Simulation summary

Compound & Space group & Method & Magnetization M [μB/atom] \\
\hline
Ca$_2$Pd$_{12}$AgTl & Cmme, No. 67 & BEEF-vdW & 0.00 \\